First-principles data

| formula | symmetry | system | method | remark | highest thermodynamically stable charge state [e] | lowest stable charge state [e] |
|---|---|---|---|---|---|---|
| ordered GeSe$_{0.25}$S$_{0.75}$ | P$\bar{1}$ | C$_{i}$, an ordered alloy | hybrid DFT (HSE06) | a lower state may be missing; a further charge may be stable; this method missed its lab check | 2 | -2 |